Simulation summary

an independent-particle absorption spectrum with spin-orbit coupling (r²SCAN, with HSE06's shift) predicts that RbKBr6 (P2/m, #10) (gap: HSE06, wavelength: 589, thickness: 500) has a computed energy of the absorption threshold above the fundamental gap, including spin–orbit interaction of 0.20 eV, a n(589 nm) with SOC of 2.11 and a SOC-included refractive-index anisotropy Δn at 589 nm of 0.736. an independent-particle absorption spectrum with spin-orbit coupling (r²SCAN, with HSE06's shift) gives Sr4Al6O12Te (I-43m) (gap: HSE06, wavelength: 589, thickness: 500) a computed energy of the absorption threshold above the fundamental gap, including spin–orbit interaction of 0.04 eV, a n(589 nm) with SOC of 1.77 and a SOC-included refractive-index anisotropy Δn at 589 nm of 0.000.